AlMe3 adsorbed on bare Ge(100), with buckled dimers (p(2×2)), adsorbed without dissociation, 0.78/nm² by r2SCAN+rVV10 (remark: at best metastable, as a reacted form is lower in r2SCAN+rVV10) → shortest adsorbate–surface Al–Ge distance 2.69 Å, shortest adsorbate–surface C–Ge distance 2.12 Å, largest Al-C bond length change upon adsorption 0.335 Å